Calculated properties

At the r2SCAN on r2SCAN+rVV10 geometries level, reacted BF3 (split into BF2 (on N and Si) and F (on Si)) on β-Si3N4 (0001) surface without adsorbates (coverage 0.67 per nm²) (remark: the surface is metastable, as it has a lower form; other products may be lower) shows a vacuum level with the adsorbate relative to that of the adsorbate-free surface of 0.01 eV.
At the r2SCAN on r2SCAN+rVV10 geometries level, intact adsorbed Hf(MeCp)2Me(OMe) on amorphous SiO2 with 4.1 F atoms/nm² (coverage 0.69 per nm²) (remark: one small patch, and a learned potential made the glass; the surface is metastable, as it has a lower form; partly dissociated, with a bond stretched by over 18%) shows a vacuum level with the adsorbate relative to that of the adsorbate-free surface of -0.95 eV.